First-principles data

r2SCAN meta-GGA run on InGaZnO4 quenched into the amorphous state at 270 K ps⁻¹, O atom (bonded to 3 In and 1 Ga; 3.56 Å from the defect) at interstitial H (charge -1; as a hydroxyl; nearest metals Ga at 2.4 Å, In at 2.5 Å, Zn at 2.6 Å, In at 2.7 Å and Zn at 2.7 Å) (remark: not checked against measurements; a learned potential made the glass; it may ionize in a larger cell; metals trap two of the electrons, and in HSE06 such forms are almost never as stable as charge +1; includes a lasting rearrangement of the glass; without the cell's charged background, about 0.2 eV higher per unit of positive charge; with the core hole its sign may differ) finished: O 1s binding energy shift in the initial-state approximation, relative to the O mean in the pristine film = 0.16 eV, ΔEB(O 1s, initial state) with respect to the same site in the defect-free cell = 0.09 eV